## La2RuRhP2O2 (P-4m2)
r2SCAN results
La 5d projected DOS at the Fermi level (states/eV per La atom): 0.093
La 4f projected DOS at the Fermi level (states/eV per La atom): 0.029
Ru 4d projected DOS at the Fermi level (states/eV per Ru atom): 0.26
Rh 4d projected DOS at the Fermi level (states/eV per Rh atom): 0.17
P 3p projected DOS at the Fermi level (states/eV per P atom): 0.17
O 2p projected DOS at the Fermi level (states/eV per O atom): 0.019

## TiCu2Al3 (Cmmm)
r2SCAN results
Ti 3d projected DOS at the Fermi level (states/eV per Ti atom): 1.51
Cu 3d projected DOS at the Fermi level (states/eV per Cu atom): 0.14
Al 3p projected DOS at the Fermi level (states/eV per Al atom): 0.26

## ScMgZn6 (Amm2)
r2SCAN results
Sc 3d projected DOS at the Fermi level (states/eV per Sc atom): 1.20
Zn 3d projected DOS at the Fermi level (states/eV per Zn atom): 0.008

## Cr4Al13Ge4 (F-43m)
r2SCAN results
Cr 3d projected DOS at the Fermi level (states/eV per Cr atom): 0.44
Al 3p projected DOS at the Fermi level (states/eV per Al atom): 0.090
Ge 4s projected DOS at the Fermi level (states/eV per Ge atom): 0.018
Ge 4p projected DOS at the Fermi level (states/eV per Ge atom): 0.073

## Sc2Ni6P5 (I4/mmm)
r2SCAN results
Sc 3d projected DOS at the Fermi level (states/eV per Sc atom): 0.55
Ni 3d projected DOS at the Fermi level (states/eV per Ni atom): 0.50
P 3p projected DOS at the Fermi level (states/eV per P atom): 0.23

## TiNbCu (P2_1/m)
r2SCAN results
Ti 3d projected DOS at the Fermi level (states/eV per Ti atom): 1.00
Nb 4d projected DOS at the Fermi level (states/eV per Nb atom): 0.74
Cu 3d projected DOS at the Fermi level (states/eV per Cu atom): 0.13

## Zr2AgZn (P4mm)
r2SCAN results
Zr 4d projected DOS at the Fermi level (states/eV per Zr atom): 0.62
Ag 4d projected DOS at the Fermi level (states/eV per Ag atom): 0.036
Zn 3d projected DOS at the Fermi level (states/eV per Zn atom): 0.008

## CrRh4CuAl2 (P4/mmm)
r2SCAN results
Cr 3d projected DOS at the Fermi level (states/eV per Cr atom): 0.53
Rh 4d projected DOS at the Fermi level (states/eV per Rh atom): 0.44
Cu 3d projected DOS at the Fermi level (states/eV per Cu atom): 0.23
Al 3p projected DOS at the Fermi level (states/eV per Al atom): 0.070

## Zr4NiIr (I422)
r2SCAN results
Zr 4d projected DOS at the Fermi level (states/eV per Zr atom): 1.30
Ni 3d projected DOS at the Fermi level (states/eV per Ni atom): 0.54
Ir 5d projected DOS at the Fermi level (states/eV per Ir atom): 0.40

## Pd2ZnIn (P4/mmm)
r2SCAN results
Pd 4d projected DOS at the Fermi level (states/eV per Pd atom): 0.27
Zn 3d projected DOS at the Fermi level (states/eV per Zn atom): 0.008
In 5s projected DOS at the Fermi level (states/eV per In atom): 0.086
In 5p projected DOS at the Fermi level (states/eV per In atom): 0.38

## Sc3RhGa12 (P4/mmm)
r2SCAN results
Sc 3d projected DOS at the Fermi level (states/eV per Sc atom): 0.51
Rh 4d projected DOS at the Fermi level (states/eV per Rh atom): 0.67
Ga 4s projected DOS at the Fermi level (states/eV per Ga atom): 0.10
Ga 4p projected DOS at the Fermi level (states/eV per Ga atom): 0.21

## Ca5Pd4Zn (P4/mmm)
r2SCAN results
Ca 3d projected DOS at the Fermi level (states/eV per Ca atom): 0.21
Pd 4d projected DOS at the Fermi level (states/eV per Pd atom): 0.081
Zn 3d projected DOS at the Fermi level (states/eV per Zn atom): 0.004

## RbI2Br4 (Fddd)
r²SCAN+rVV10 results
I 5p projected DOS at the Fermi level (states/eV per I atom): 0.86
Br 4p projected DOS at the Fermi level (states/eV per Br atom): 0.40

## Ba2Ag3In5 (P-4m2)
r2SCAN results
Ba 5d projected DOS at the Fermi level (states/eV per Ba atom): 0.52
Ag 4d projected DOS at the Fermi level (states/eV per Ag atom): 0.050
In 5s projected DOS at the Fermi level (states/eV per In atom): 0.072
In 5p projected DOS at the Fermi level (states/eV per In atom): 0.47

## LaAu2InSn (P4/nmm)
r2SCAN results
Sn 5p projected DOS at the Fermi level (states/eV per Sn atom): 0.33

## La4In3Ge (Pmm2)
r2SCAN results
La 5d projected DOS at the Fermi level (states/eV per La atom): 0.68
La 4f projected DOS at the Fermi level (states/eV per La atom): 0.053
In 5s projected DOS at the Fermi level (states/eV per In atom): 0.010
In 5p projected DOS at the Fermi level (states/eV per In atom): 0.28
Ge 4s projected DOS at the Fermi level (states/eV per Ge atom): 0.006
Ge 4p projected DOS at the Fermi level (states/eV per Ge atom): 0.11

## ScAsTe (P4/nmm)
r2SCAN results
Sc 3d projected DOS at the Fermi level (states/eV per Sc atom): 0.19
As 4s projected DOS at the Fermi level (states/eV per As atom): 0.035
As 4p projected DOS at the Fermi level (states/eV per As atom): 0.26
Te 5s projected DOS at the Fermi level (states/eV per Te atom): 0.018
Te 5p projected DOS at the Fermi level (states/eV per Te atom): 0.40

## NiCu3Ga (Cmcm)
r2SCAN results
Ni 3d projected DOS at the Fermi level (states/eV per Ni atom): 0.61
Cu 3d projected DOS at the Fermi level (states/eV per Cu atom): 0.11
Ga 4s projected DOS at the Fermi level (states/eV per Ga atom): 0.072
Ga 4p projected DOS at the Fermi level (states/eV per Ga atom): 0.41

## YIr2P (I41/amd)
r2SCAN results
Y 4d projected DOS at the Fermi level (states/eV per Y atom): 0.52
Ir 5d projected DOS at the Fermi level (states/eV per Ir atom): 0.37
P 3p projected DOS at the Fermi level (states/eV per P atom): 0.21

## BaSrFeO4 (Cmcm)
r²SCAN+U results
Ba 5d projected DOS at the Fermi level (states/eV per Ba atom): 0.008
Sr 4d projected DOS at the Fermi level (states/eV per Sr atom): 0.006
Fe 3d projected DOS at the Fermi level (states/eV per Fe atom): 0.12
O 2p projected DOS at the Fermi level (states/eV per O atom): 0.10

## BaIrSb2 (R-3m)
r²SCAN+rVV10 results
Ba 5d projected DOS at the Fermi level (states/eV per Ba atom): 0.31
Ir 5d projected DOS at the Fermi level (states/eV per Ir atom): 0.23
Sb 5s projected DOS at the Fermi level (states/eV per Sb atom): 0.014
Sb 5p projected DOS at the Fermi level (states/eV per Sb atom): 0.32

## TaW3 (Immm)
r2SCAN results
Ta 5d projected DOS at the Fermi level (states/eV per Ta atom): 0.27
W 5d projected DOS at the Fermi level (states/eV per W atom): 0.26

## Yb3SbBr3 (Pm-3m)
r²SCAN+rVV10 results
Yb 5d projected DOS at the Fermi level (states/eV per Yb atom): 0.014
Yb 4f projected DOS at the Fermi level (states/eV per Yb atom): 0.19
Sb 5s projected DOS at the Fermi level (states/eV per Sb atom): 0.00
Sb 5p projected DOS at the Fermi level (states/eV per Sb atom): 0.012
Br 4p projected DOS at the Fermi level (states/eV per Br atom): 0.002

## LaMn2Ge2 (I4/mmm)
r2SCAN results
La 5d projected DOS at the Fermi level (states/eV per La atom): 0.62
La 4f projected DOS at the Fermi level (states/eV per La atom): 0.065
Mn 3d projected DOS at the Fermi level (states/eV per Mn atom): 0.41
Ge 4s projected DOS at the Fermi level (states/eV per Ge atom): 0.027
Ge 4p projected DOS at the Fermi level (states/eV per Ge atom): 0.18

## Mg2Pd3 (P4/mmm)
r2SCAN results
Pd 4d projected DOS at the Fermi level (states/eV per Pd atom): 0.25

## VCr2Mn (F-43m)
r2SCAN results
V 3d projected DOS at the Fermi level (states/eV per V atom): 0.092
Cr 3d projected DOS at the Fermi level (states/eV per Cr atom): 0.12
Mn 3d projected DOS at the Fermi level (states/eV per Mn atom): 0.19

## ZrNbCo (Fddd)
r2SCAN results
Zr 4d projected DOS at the Fermi level (states/eV per Zr atom): 0.86
Nb 4d projected DOS at the Fermi level (states/eV per Nb atom): 0.95
Co 3d projected DOS at the Fermi level (states/eV per Co atom): 0.69

## Pd6PtAu3 (Pbam)
r2SCAN results
Pd 4d projected DOS at the Fermi level (states/eV per Pd atom): 1.16
Pt 5d projected DOS at the Fermi level (states/eV per Pt atom): 1.43
Au 5d projected DOS at the Fermi level (states/eV per Au atom): 0.26

## Y3NiIn2Ga3 (P-62m)
r2SCAN results
Y 4d projected DOS at the Fermi level (states/eV per Y atom): 0.45
Ni 3d projected DOS at the Fermi level (states/eV per Ni atom): 0.55
In 5s projected DOS at the Fermi level (states/eV per In atom): 0.046
In 5p projected DOS at the Fermi level (states/eV per In atom): 0.22
Ga 4s projected DOS at the Fermi level (states/eV per Ga atom): 0.096
Ga 4p projected DOS at the Fermi level (states/eV per Ga atom): 0.18

## UNbB4 (P6/mmm)
r2SCAN results
U 6d projected DOS at the Fermi level (states/eV per U atom): 0.25
U 5f projected DOS at the Fermi level (states/eV per U atom): 1.27
Nb 4d projected DOS at the Fermi level (states/eV per Nb atom): 0.43
B 2p projected DOS at the Fermi level (states/eV per B atom): 0.055

## VAlB4 (Immm)
r2SCAN results
V 3d projected DOS at the Fermi level (states/eV per V atom): 0.87
Al 3p projected DOS at the Fermi level (states/eV per Al atom): 0.024
B 2p projected DOS at the Fermi level (states/eV per B atom): 0.079

## ordered CaGa0.5Al0.5 (P4/mmm)
r2SCAN results
Ca 3d projected DOS at the Fermi level (states/eV per Ca atom): 0.32
Ga 4s projected DOS at the Fermi level (states/eV per Ga atom): 0.036
Ga 4p projected DOS at the Fermi level (states/eV per Ga atom): 0.47
Al 3p projected DOS at the Fermi level (states/eV per Al atom): 0.48